Computed values

Task: estimate the r2SCAN ΔSCF on r2SCAN+rVV10 geometries result for a C atom (in C2H8NSi; bonded to 2 H, N and C) of the adsorbed product of the step O-SiH2(NEt2)* → O-SiH2(NHEt)* + CH2=CH2 (earlier: SiH2(NEt2)2 binds at O-H and loses NEt2 as HNEt2) on amorphous SiO2 surface with OH at an areal density of 4.1 nm⁻² (θ = 0.69 nm⁻²) (remark: its lab check passed, but had no case like this; one small patch, and a learned potential made the glass; the surface is metastable, as it has a lower form; the product may have lower forms).
Answer: C 1s binding energy (referenced to the vacuum level of the adsorbate-free surface, calibrated to one measured line) 291.55 eV

Task: estimate the HSE06 ΔSCF on r2SCAN+rVV10 geometries result for a C atom (bonded to 3 H and O) of intact adsorbed MeOH on pristine surface of amorphous HfO2 (θ = 0.84 nm⁻²) (remark: its lab check passed, but had no case like this; one small patch, and a learned potential made the glass; at best metastable, as a reacted form is lower).
Answer: C 1s binding energy (referenced to the vacuum level of the adsorbate-free surface, calibrated to one measured line) 292.22 eV